DFT results

- Ca2TiMoO6 in P-1: r²SCAN+U elastic stiffness C11 287 GPa, elastic stiffness C12 152 GPa, elastic stiffness C13 101 GPa, elastic stiffness C22 309 GPa, elastic stiffness C23 104 GPa, elastic stiffness C33 357 GPa
- FeCo₂Ni in Cmme, #67: DFT (r2SCAN) width of the energy range where the principal components of Re ε differ in sign 0.00 eV, avg. Im ε_inter for λ from 800 to 2500 nm 31
- RbNa2LaBr6 in R3: r²SCAN+rVV10 ΔHf -2.00 eV per atom
- Zr₃RhIr₂Zn₃ in P6̄2m, #189: DFT (r2SCAN) zirconium 4d occupation number per atom 3.2, EF-referenced center of mass of the occupied Zr 4d partial DOS -2.61 eV, rhodium 4d occupation number per atom 8.6, EF-referenced center of mass of the occupied Rh 4d partial DOS -2.54 eV, iridium 5d occupation number per atom 8.1, EF-referenced center of mass of the occupied Ir 5d partial DOS -3.11 eV
- Mg₂NiRh in Fm3̄m, #225: DFT (r2SCAN) average Bader volume per Mg atom 5.2 Å^3, average Bader volume per Ni atom 19.6 Å^3, average Bader volume per Rh atom 26.8 Å^3
- K₃Sr(PO₄)₂ in C2/m, #12: r²SCAN shifted to the HSE06 gap refractive index at 589 nm in a direction 32° from the a axis 0.94, nb(589 nm) 1.58, refractive index n for 589 nm light polarised at 26° to the c axis 1.62
- β-GdH₂: DFT (r2SCAN) interband part of Im ε(ω) at a photon energy of 0.5 eV 3.2, interband part of Im ε(ω) at a photon energy of 0.75 eV 22, interband part of Im ε(ω) at a photon energy of 1 eV 12, interband part of Im ε(ω) at a photon energy of 1.25 eV 4.6, interband part of Im ε(ω) at a photon energy of 1.5 eV 3.9, interband part of Im ε(ω) at a photon energy of 2 eV 2.9
- VCrMn₂ in Fm3̄m, #225: r²SCAN with spin–orbit coupling spin magnetization 0.21 T